Simulation summary

r2SCAN+rVV10 gives a Cl-on-Se substitution in cristobalite-like germanium diselenide in I-42d a minimum Cl–Ge interatomic distance in charge state +1 of 2.41 Å, a Cl displacement from the ideal lattice site, charge state +1 of 0.32 Å, a minimum Cl–Ge interatomic distance in charge state 0 of 2.21 Å, a Cl displacement from the ideal lattice site, charge state 0 of 0.53 Å, a minimum Cl–Ge interatomic distance in charge state -1 of 2.17 Å and a Cl displacement from the ideal lattice site, charge state -1 of 0.92 Å.
r2SCAN+rVV10 predicts that a Cl interstitial defect in α-germanium telluride (remark: the guest may have taken a host atom's site) has a minimum Cl–Ge interatomic distance in charge state -1 of 2.33 Å.
r2SCAN+rVV10 gives Cl on Se's site in GeAsSe in Pnna a minimum Cl–Ge interatomic distance in charge state +1 of 2.34 Å, a Cl displacement from the ideal lattice site, charge state +1 of 0.24 Å, a minimum Cl–Ge interatomic distance in charge state 0 of 2.30 Å, a Cl displacement from the ideal lattice site, charge state 0 of 0.46 Å, a minimum Cl–Ge interatomic distance in charge state -1 of 2.20 Å and a Cl displacement from the ideal lattice site, charge state -1 of 0.14 Å.